Simulation summary

HISS run on an O vacancy near the interface of amorphous Al2O3 on bixbyite In2O3(001), 1.9 Å into the amorphous Al2O3 from interface 2, at a site bonded to 3 Al (remark: one site in one model; one charge is only metastable; a lower structure may be missing; the same calculation in HSE06 missed its lab check) finished: ε(+2/+1) − E_VBM of bixbyite In2O3 = 5.84 eV, ε(+2/0) − E_VBM of bixbyite In2O3 = 5.22 eV